Simulation summary

Calculations on ordered Hf0.25Zr0.75PdGe in Pm with r²SCAN yield a ΔHf of -0.9 eV atom⁻¹. With PET-OMat-S (machine-learned potential), we obtain for ZrNb2CN2 in P-3m1 a ΔHf of -1.1 eV atom⁻¹. With PBEsol, we obtain for InAl5As6 in C2 a ΔHf of -0.4 eV atom⁻¹. With r²SCAN, we obtain for Ir3Ge in I4/mcm a ΔHf of -0.1 eV atom⁻¹. Calculations on Ta5NbC3Se6 in Cm with r2SCAN+D3(BJ)-ATM yield a ΔHf of -0.9 eV atom⁻¹. With r2SCAN+SOC, we obtain for LaCu6Si2 in P4/mmm (remark: doubtful: it includes the strain energy of another functional's geometry) a ΔHf of -0.3 eV atom⁻¹. Calculations on Ga3SeS2 in Cm with r2SCAN+D3(BJ) yield a ΔHf of -0.8 eV atom⁻¹. With HSE06, we obtain for HfTi2VO8 in Immm (remark: doubtful: it includes the strain energy of another functional's geometry) a ΔHf of -3.1 eV atom⁻¹. Calculations on an ultrathin sheet of MgBrAt in C2/m (1 layer) with optPBE-vdW (remark: doubtful: it includes the strain energy of another functional's geometry) yield a ΔHf of -1.4 eV atom⁻¹. With SOGGA, we obtain for LiCu2AgCl4 in I-4 a ΔHf of -0.7 eV atom⁻¹. Calculations on Pb2SnSTe2 in P3m1 with HSE06 yield a ΔHf of -0.4 eV atom⁻¹. Calculations on Zr2AuC in Cmcm with PET-OMat-S (machine-learned potential) yield a ΔHf of -0.8 eV atom⁻¹. With PET-OMat-S (machine-learned potential), we obtain for FeRu3CoNi2 in Amm2 a ΔHf of 0.1 eV atom⁻¹. With HSE06, we obtain for ordered Sr0.5Ca0.5InAlTe2.5Se1.5 in P1 a ΔHf of -1.0 eV atom⁻¹. Calculations on TaRuCu4 in F-43m with LDA (remark: doubtful: it includes the strain energy of another functional's geometry) yield a ΔHf of 0.0 eV atom⁻¹. Calculations on SnZnSSe in P3m1 with HSE06 (remark: doubtful: it includes the strain energy of another functional's geometry) yield a ΔHf of -0.5 eV atom⁻¹.